Task: estimate the r²SCAN+SOC result for Zr substituting for Sc (14-fold site) in Sc3VRu4 (P4/mmm) (1 in 12).
Answer: substitution energy -0.30 eV

Q: What does HSE06 give for Ti-site Mg (MgTi) in hexagonal TiGa₆ (P6₃/mmc) (1 in 6) (remark: doubtful)?
A: The substitution energy is 1.93 eV.